| crystal | case | functional | remark | mean length of the stretching bonds [Å] |
|---|---|---|---|---|
| α-cristobalite SiO₂(101) surface with 4.9 single silanol groups per nm² | band of the Si-O stretch of OH bonded to Hf and Si (one mode per cell) at the reacting site after the step O-HfCl3* + MeOH → O-HfCl2(OMe)* + HCl (earlier: HfCl4 binds at O-H and loses Cl as HCl), cell area 1.6 nm² | GGA-PBEsol | the product may have lower forms | 1.680 |